Simulation summary

We ran r2SCAN on ThTaN3 in Pnma and found that its B$_{0}$ is 257 GPa.